Computed values

SrWO4 [P21/c] / r2SCAN shifted to the HSE06 gap / n(0): 1.86 / ε∞: 3.46 / optical constant n at 589 nm: 1.89 / zero-frequency electronic birefringence Δn(0): 0.061 / birefringence value (Δn) at λ = 589 nm: 0.065 / Abbe number Vd: 42; vs measured: SrWO4 (I41/a): refractive index = 1.8719 (at 589 nm, along c)
Sr2GeO4 (strontium orthogermanate) [P21/c, no. 14] / r2SCAN meta-GGA / mean Bader charge on strontium atoms: 1.63 e / mean Bader charge on germanium atoms: 2.36 e / mean Bader charge on oxygen atoms: -1.41 e
Li4O6ScU [C2, no. 5] / r2SCAN+U / O 2p orbital occupancy per atom: 4.9 / occupied O 2p band centre relative to the VBM: -3.18 eV
Cd2Cs2S3 [C2/m, no. 12] / r2SCAN+rVV10 / enthalpy of formation: -1.1 eV atom⁻¹
Ni2SbSr5 [I4/mcm, no. 140] / r2SCAN meta-GGA / total spin moment (SOC included): 0.26 μB per formula unit
Pd2Te6Ti [C2/m, no. 12] / r2SCAN+rVV10 / calculated band gap with SOC: 0.00 eV
S6TaV2 [P-1, no. 2] / r2SCAN+rVV10 / average QTAIM atomic volume of Ta: 11.6 Å³ / average QTAIM atomic volume of V: 9.0 Å³ / average QTAIM atomic volume of S: 24.1 Å³
Nb2IrGa3 [P63/mmc] / r2SCAN meta-GGA / average QTAIM atomic volume of Nb: 15.7 Å³ / average QTAIM atomic volume of Ir: 20.9 Å³ / average QTAIM atomic volume of Ga: 13.2 Å³